Calculated properties

YBiO2I2 (space group P4mm) was studied in BEEF-vdW, where its electron effective mass m* equals 0.28 m₀. Neutral antisite selenium on the platinum sublattice (Se_Pt) (site 1 of 3) in Sn2Pt3SSe9 (space group P3m1) (45-site supercell, all Δμ = 0 relative to the elemental phases) was studied in HSE06+D3(BJ) (remark: doubtful: it includes the strain energy of another functional's geometry), where its formation energy E_f equals 2.21 eV. Within r²SCAN+D3(BJ), CaSbSe2F (space group P4/nmm) is found to have an a-axis lattice constant of 3.968 Å, a c-axis lattice parameter of 14.14 Å, a mass per unit volume of 5.052 g cm⁻³, a mean nearest-neighbor separation of 2.532 Å and an average distance d_avg from Sb to the 5 nearest atoms of 2.777 Å. Within optB88-vdW, the (100) surface of BaAg2Bi2 (space group P4/nmm) (t_film = 4.9 Å) (remark: doubtful) is found to have a DOS near E_F (about ±0.2 eV) of 0.290 states/eV per atom. Within PET-OMat-S (machine-learned potential), PbCdSTe (space group R3m) is found to have a bulk modulus B of 47 GPa. Sn3Ge3Si2 (space group Pmm2) was studied in DFT (r2SCAN), where its a-axis lattice constant equals 4.186 Å, its lattice constant b equals 4.224 Å and its c-axis lattice parameter equals 11.97 Å. Within hybrid DFT (HSE06), neutral antisite manganese on the phosphorus sublattice (Mn_P) in MnMoP2 (space group P63/mmc) (cell size N_atoms = 32) (remark: doubtful: the result may owe much to the strain of another method's geometry) is found to have a total spin moment m_s of the cell of 19.87 μ_B. Within hybrid DFT (HSE06), the (110) surface of L10 VRh (t_film = 21.0 Å) is found to have a calculated band gap of 0.00 eV.